YRuClO6 in Pc was studied in r2SCAN+rVV10, where its atomic volume equals 14.6 Å^3/atom. B6 P1 in Cmce was studied in r2SCAN+rVV10, where its atomic volume equals 9.1 Å^3/atom.